gas-phase ion-pair formation e⁻ + Sn(nBu)Cl3 → Sn(nBu)Cl2⁺ + Cl⁻ + e⁻ by r2SCAN-D4//ωB97X-D3(BJ) (remark: not checked against measurements) → thermodynamic energy threshold E_thr at 0 K 7.46 eV